Calculated properties

Calculations on the reaction O-H* + HfCp(NMe2)3 → O-Hf(NMe2)3* + CpH (HfCp(NMe2)3 = (cyclopentadienyl)tris(dimethylamido)hafnium) on wz-CoO(0001) with 5.7 bridging OH nm⁻², as a model of the native oxide on cobalt (surface cell area 1.40 nm²) with r2SCAN+rVV10 yield a d(Hf–O) of the new bond in the product of 1.95 Å. With r2SCAN+rVV10, we obtain for the reaction O-H* + HfCp(NMe2)3 → O-Hf(C5H5)(NMe2)2* + HNMe2 (HfCp(NMe2)3 = (cyclopentadienyl)tris(dimethylamido)hafnium) on hydroxylated α-cristobalite SiO2(101) (4.9 single silanols/nm²) (surface cell area 1.63 nm²) a d(Hf–O) of the new bond in the product of 1.96 Å. Calculations on the reaction O-H* + Hf(MeCp)2Me(OMe) → O-Hf(MeCp)2(OMe)* + CH4 (Hf(MeCp)2Me(OMe) = methoxo(methyl)bis(methylcyclopentadienyl)hafnium) on a-InGaZnO4 with an OH site density of 6.9 sites/nm² (surface cell area 1.16 nm²) with r2SCAN+rVV10 (remark: one patch of a glass that a learned potential made; the slab has a lower form) yield a d(Hf–O) of the new bond in the product of 1.98 Å.